DFT results

Compound, Case, Theory, Remark, Result
antipolar o-Hf0.5Zr0.5O2 (Pbca) with 6.25% Fe cation substitution compensated by 1.56% vacancies on the O sublattice, "0 GPa, Hf15Zr15Fe2O63 quasirandom supercell, single configuration", DFT-LDA, not checked against measurements, energy above the polar orthorhombic phase (Pca2_1) -10.5 meV per formula unit
"hydroxylated monoclinic ZrO2(-111), with 4.5 bridging OH per nm²", "tricarbonyl(trimethylenemethane)ruthenium adsorbed on a full inhibitor layer of butanal (bound by butanal + H* → C4H9O*; 3.0 per nm²), less one molecule per cell,, 1.33 nm² cell", transition-state theory on optB88-vdW//r²SCAN+rVV10, not checked against measurements; with estimated vibrations, "kB T² d ln k_des/dT for molecular desorption at 250 °C 1.07 eV; log10[k_des,mol (s⁻¹)] at 150 °C 5.5; log10[k_des,mol (s⁻¹)] at 250 °C 8.0; log10[k_des,mol (s⁻¹)] at 350 °C 9.6"
"methylated a-SiO2 slab modeling SiOCH, bearing 2.8 Si-CH3 groups and 1.4 OH groups per nm²", "SiH4 adsorbed, 1.45 nm² slab cell, gas phase at 10 Pa", transition-state theory on HSE06-D3(BJ)//r²SCAN+rVV10, not checked against measurements; one patch of a glass that a learned potential made; the slab may have a lower form, "lg θeq for molecular adsorption at 250 °C, with no reactions considered -6.5"
adlayer of tmm on Ru(10-11), "0.93 nm² cell, tmm: trimethylenemethane", optB88-vdW//rev-vdW-DF2, "a forced packing, past saturation", "average formation energy per adsorbate with respect to CH4 and H2 gases, 5.4 adsorbates/nm² 3.90 eV"